Calculated properties

crystal; system; method; Bader charge of the Na atom (defect charge +1) [e]
rhombohedral BaTiO3; Na interstitial; DFT-r2SCAN; 0.81